First-principles data

Calculations on an N atom (bonded to 2 H and C, and to Al of the surface) of intact adsorbed tBuNH2 on amorphous Al2O3 with 7.2 OH groups/nm² (coverage 0.90 per nm²) with r²SCAN+rVV10 (remark: one small patch, and a learned potential made the glass; the surface is metastable, as it has a lower form) yield a bond distance R(N–H) of 1.02 angstrom, a bond distance R(N–C) of 1.50 angstrom, a bond length between adsorbate N and surface Al of 2.07 angstrom and a height above the topmost non-hydrogen atom of the adsorbate-free surface of 0.2 angstrom.
Calculations on a surface Mo atom (bonded to 2 O and 10 Mo, and to N of the adsorbate; 1.0 Å below the adsorbate-free surface's top heavy atom) beside intact adsorbed imidazole on O(2×1)/Mo(110) with threefold-hollow adsorption at θ_O = 0.5 (coverage 0.89 per nm²) with r²SCAN on r²SCAN+rVV10 geometries (remark: at best metastable, as a reacted form is lower) yield a ground-state QTAIM charge of Mo of 0.79 e and a Bader charge of Mo with the core hole (hole charge included) of 0.32 e.
Calculations on a substitutional Y impurity in diamond (carbon) with DFT (r2SCAN) yield a number of unpaired electrons in the +2 charge state of 1, a number of unpaired electrons in the +1 charge state of 0.0, a number of unpaired electrons in the 0 charge state of 1, a number of unpaired electrons in the -1 charge state of 0.0, an on-site magnetic moment of Y in the +2 charge state, integrated over the PAW sphere of 0.19 μB and an on-site magnetic moment of Y in the 0 charge state, integrated over the PAW sphere of 0.34 μB.
Calculations on butyltrihydroxysilane adsorbed on amorphous HfO2 with 6.7 OH/nm² (1.19 nm² cell, gas at 10 Pa) with transition-state theory on HSE06-D3(BJ)//r²SCAN+rVV10 (remark: not checked against measurements; one patch of a glass that a learned potential made) yield a base-10 logarithm of the equilibrium fractional coverage of the intact adsorbate at 250 °C, without reactions of 0.0.
With ωB97M-V//ωB97X-D3(BJ), we obtain for the gas-phase dissociation RhBr4⁻ → RhBr3 + Br⁻ (remark: not checked against measurements; a ground state's spin is unsure) an E_diss at 0 K of 2.79 eV.
Calculations on the elementary step cyclo[C(CH2CH3)(O)CHCCHCH]* + O* -> cyclo[C(CH2CH3)(O)CCCHCH]* + OH* on the Rh(211) surface with optB88-vdW//rev-vdW-DF2 (remark: not checked against measurements) yield a surface reaction energy ΔE, each adsorbate in its own cell of -0.28 eV.
Calculations on the gas-phase reaction RhCp(C4H6) → Rh(C4H6) + Cp (C4H6: butadiene) with a collision-limit estimate on CCSD(T)//PBE0-D3(BJ) (remark: not checked against measurements) yield a log10(k∞,max/s⁻¹) at 200 °C of -29.6, a log10(k∞,max/s⁻¹) at 300 °C of -20.8 and a log10(k∞,max/s⁻¹) at 400 °C of -14.6.
With r²SCAN-D4//ωB97X-D3(BJ), we obtain for the gas-phase dissociative electron attachment e⁻ + NbBr3 → NbBr2 + Br⁻ (remark: not checked against measurements) a thermodynamic threshold energy at 0 K of 0.45 eV.
With PBE0-D3(BJ)/SMD//B3LYP-D4 with 12 explicit outer waters, we obtain for the aqueous equilibrium [Zr(HPO4)(OH)2(H2O)3] + H3PO4 + H2O ⇌ [Zr(HPO4)(H2PO4)(OH)(H2O)5] (ligand, in any protonation state: phosphate) (remark: not checked against measurements, and ωB97M-V/SMD's mean absolute error on binding constants is 1.8 log units) a logarithm of the equilibrium constant (log_10 K) at 25 °C of 3.2.
Calculations on lithium monoboride (LiB) in P6_3/mmc, no. 194 (r2SCAN structure) with PBEsol + Boltzmann transport with a constant relaxation time (remark: the same calculation in r2SCAN missed its lab check on Hall coefficients for a constant mean free path; the lattice has imaginary phonons at 295 K in one or more functionals; the mean Hall coefficient's sign depends on the scattering that is assumed; so anisotropic that a polycrystal's value can lie far from the mean) yield a weak-field ordinary Hall coefficient at 295 K with the magnetic field along the a axis of 0.801 ×10⁻¹⁰ m³/C, an ordinary Hall resistivity per unit field ρH/B at 295 K for weak B along c (negative for electron-like conduction) of 7.15 ×10⁻¹⁰ m³/C and a direction-averaged ordinary low-field Hall coefficient RH at 295 K (negative for electrons) of 2.92 ×10⁻¹⁰ m³/C.
Calculations on the ion-pair process e⁻ + AlH(OH2) → [AlH]⁻ + [H2O]⁺ + e⁻ (gas phase) with r²SCAN-D4//ωB97X-D3(BJ) (remark: not checked against measurements; a structure keeps a stray imaginary mode) yield a thermodynamic threshold energy at 0 K of 12.37 eV.
Calculations on the reaction B-O + H2O → B-OH + H-O of one molecule with one B-O bond in BSG (Si30B8O72, B:Si = 4:15) (at the bond with the lowest transition state found) with PBE0-D3(BJ) on r²SCAN+rVV10 geometries (remark: barely checked against measurements; the glass is a bond-switching model; probably about 0.2 eV too low, to judge by coupled cluster on molecules) yield an activation energy Ea from the lowest-energy pre-reaction state at the bond of 0.84 eV.